Simulation summary

Calculations on a C dangling bond (backed by three C, a C on a Si site of the top layer) with N in place of the C near the interface of SiO2 on the polar faces of 4H-SiC (model 4) (in the 4H-SiC, 1.1 Å away from interface 1 with SiO2, Si face (0001)) with DFT-HSE06 (remark: one site in one model; not checked against measurements) yield a passivation reaction energy (negative if exothermic) exchanging atoms with N2 molecules and graphite (Fermi level at mid-gap of 4H-SiC) of 0.51 eV.